PtSi in Pnma, MnP-type structure, axes b < a < c, in shear on (010) along [100], other stresses relaxed by r2SCAN (remark: in r2SCAN the structure is unstable, or nearly so, even before it's strained) → relative volume change at 1.4% shear strain 0.0 %, relative volume change at 3.5% shear strain 0.1 %, relative volume change at 7% shear strain 0.4 %, relative volume change at 10.5% shear strain 0.9 %, relative volume change at 14% shear strain 1.5 %, relative volume change at 17.5% shear strain 2.1 %
HfS2 in P-3m1, 1T polytype, in shear on (0001) along [1-100], other stresses relaxed by r²SCAN+rVV10 (remark: the indices depend on the axes' setting, which may be turned 180° about c from the usual one) → relative volume change at 10.5% shear strain 1.4 %, relative volume change at 14% shear strain 2.0 %
hexagonal AlTi<sub>2</sub>N in P6<sub>3</sub>/mmc, MAX-phase structure under uniaxial tensile stress along [10-10], lateral and shear stresses relaxed to zero by r2SCAN → dilatation at 30% applied strain in tension 17.1 %
cubic AlAs in F-43m, fully relaxed (001)[100] shear deformation by r2SCAN → relative volume change at 21% shear strain 0.0 %, relative volume change at 24.5% shear strain -0.3 %, relative volume change at 28% shear strain -0.8 %, relative volume change at 31.5% shear strain -1.5 %, relative volume change at 35% shear strain -2.4 %, relative volume change at 38.5% shear strain -12.8 %
Si3N4 in P31c, α-Si3N4-type structure, in shear on (0001) along [11-20], other stresses relaxed by r2SCAN (remark: the indices depend on the axes' setting, which may be turned 180° about c from the usual one) → relative volume change at 1.4% shear strain 0.0 %, relative volume change at 3.5% shear strain 0.0 %, relative volume change at 7% shear strain -0.1 %, relative volume change at 10.5% shear strain -0.3 %, relative volume change at 14% shear strain -0.5 %, relative volume change at 17.5% shear strain -0.8 %
BAs in F-43m, in shear on (001) along [100], other stresses relaxed by r2SCAN → relative volume change at 21% shear strain 1.8 %, relative volume change at 24.5% shear strain 2.4 %, relative volume change at 28% shear strain 2.8 %, relative volume change at 31.5% shear strain 3.2 %, relative volume change at 35% shear strain 3.7 %, relative volume change at 37.2% shear strain 3.6 %
cubic Y<sub>2</sub>O<sub>3</sub> in Ia-3, bixbyite (Ia-3), pulled along [110], other stress components allowed to relax by r2SCAN → dilatation at 15% applied strain in tension 5.1 %, dilatation at 17.5% applied strain in tension 6.0 %, dilatation at 20% applied strain in tension 6.9 %
tetragonal Al<sub>3</sub>V in I4/mmm, D022 structure, [100] tensile loading, all other stress components relaxed to zero by r2SCAN (remark: run without spin, though a magnetic state lies lower at the highest stress) → dilatation at 1% applied strain in tension 0.5 %, dilatation at 2.5% applied strain in tension 1.3 %, dilatation at 5% applied strain in tension 2.7 %, dilatation at 7.5% applied strain in tension 4.3 %, dilatation at 10% applied strain in tension 5.7 %, dilatation at 12.5% applied strain in tension 6.9 %